α-quartz SiO2 [P3221], interstitial H next to interstitial O, net spin 0 μB at charge +1 and 1 μB at charge 0, in a metastable form at charge 0
functional: HISS
remark: a lower electronic state was found; one vibration describes it poorly; such values missed their lab check
electron–phonon coupling strength (Huang–Rhys factor) in charge state +1, from the geometry of charge state 0: 45
accepting-mode phonon energy ħΩ for charge state +1, along the +1/0 configuration coordinate: 83 meV
electron–phonon coupling strength (Huang–Rhys factor) in charge state 0, from the geometry of charge state +1: 110
accepting-mode phonon energy ħΩ for charge state 0, along the +1/0 configuration coordinate: 52 meV

beta-Si3N4, S at the N position (S_{N}), on the N site with 3 Si neighbours at a mean 1.73 Å, net spin 0 μB at charge +1 and 1 μB at charge 0
functional: DFT-r2SCAN
remark: one charge is never the lowest (negative U); one vibration describes it poorly; such values missed their lab check
electron–phonon coupling strength (Huang–Rhys factor) in charge state +1, from the geometry of charge state 0: 55
accepting-mode phonon energy ħΩ for charge state +1, along the +1/0 configuration coordinate: 46 meV
accepting-mode phonon energy ħΩ for charge state 0, along the +1/0 configuration coordinate: 35 meV
free-to-bound emission linewidth at 0 K (hole capture in charge state 0): 0.57 eV

baddeleyite-type HfO2, Ru at the Hf position (Ru_{Hf}), net spin 0 μB at charge -2 and 1 μB at charge -3
functional: DFT-HSE06
remark: a lower electronic state was found; one charge is never the lowest (negative U); one vibration describes it poorly; from an extrapolated curve; such values missed their lab check
electron–phonon coupling strength (Huang–Rhys factor) in charge state -3, from the geometry of charge state -2: 91